First-principles data

Formula & Space group & System & Theory & Remark & Result \\
\hline
m-HfO$_{2}$ & - & substitutional La on the Hf site complexed with a H interstitial, charge -1, spin 1/2, about C1 symmetry, nucleus: Hf with 7 O at 2.07 to 2.27 Å, 3.15 Å from the atom with the most spin & HSE & this charge is never the stable one & net spin within the atom's Voronoi cell 0.186 electrons; s-projected spin magnetization within the atom's PAW sphere 0.001 electrons; spin-up minus spin-down p occupation in the atom's PAW sphere 0.003 electrons; atomic d spin population ρ$_{d}$ (PAW sphere) 0.155 electrons \\
diamond cubic Si & - & substitutional S complexed with an O interstitial, charge +1, spin 1/2, about C1 symmetry, nucleus: Si with 3 Si at 2.31 to 2.32 Å, with the most spin & DD-PBE0 on HSE06 geometries & - & net spin within the atom's Voronoi cell 0.406 electrons \\
4H-SiC & P6$_{3}$mc & substitutional F on the C site, 4H polytype, charge +2, spin 1/2, on the quasi-cubic site of C, about Cs symmetry, nucleus: Si with 4 C at 1.88 to 1.92 Å, 2.9 Å from the atom with the most spin, mean of 2 alike & r2SCAN on HSE06 geometries & this charge is never the stable one & net spin within the atom's Voronoi cell 0.009 electrons \\
α-quartz SiO$_{2}$ & - & substitutional C on the O site complexed with a Cu interstitial, charge +1, spin 1, about C1 symmetry, nucleus: Si with 3 O at 1.60 to 1.68 Å and 1 C at 1.79 Å, 1.79 Å from the atom with the most spin & DD-PBE0 on HSE06 geometries & the ground state is unsure & net spin within the atom's Voronoi cell 0.028 electrons \\